Calculated properties

Formula; Symmetry; System; Method; Result
zinc-blende SiGe; F-43m; (110) surface, 9.9 Å film, hydrogen-capped; DFT-PBE; electron affinity (EA) 3.42 eV
orthorhombic MoPt2Si3; #26; antimony substituting for silicon (Sb_Si) (next to 1 Mo, 5 Pt and 2 Si), sublattice concentration 1/12; DFT-PBEsol; substitutional energy 1.62 eV
rhombohedral MgHgSi2O6; #146; -; DFT-PBEsol; V/N 9.9 Å³/atom
rhombohedral Ba4HgCdSn2; #166; -; DFT-PBE; formation energy -0.60 eV atom⁻¹